First-principles data

With DFT-PBEsol, we obtain for SnPd<sub>2</sub>Nb (Fm-3m) a formation energy from the elements of -0.33 eV/atom.
With DFT-HSE06, we obtain for Al<sub>2</sub>CuNi (I-4m2) a formation energy from the elements of -0.40 eV/atom.
With DFT-PBEsol, we obtain for ordered Ta<sub>0.75</sub>Nb<sub>0.25</sub>Pd (I4/mmm) a formation energy from the elements of -0.33 eV/atom.
Calculations on WMoSn (I4/mmm) with DFT-HSE06 yield a formation energy from the elements of 0.03 eV/atom.
Calculations on BeCdSi<sub>2</sub>Bi<sub>4</sub> (I-4) with r²SCAN+SOC (remark: doubtful: it includes the strain energy of another functional's geometry) yield a formation energy from the elements of 0.31 eV/atom.
With DFT-r2SCAN, we obtain for Sn5SSe3Te (R3m) a formation energy from the elements of -0.38 eV/atom.
Calculations on YZrSn4 (F-43m) with SOGGA11 yield a formation energy from the elements of -0.17 eV/atom.
Calculations on AuCuInGaTe4 (I-4) with PET-OMat-S (machine-learned potential) yield a formation energy from the elements of -0.26 eV/atom.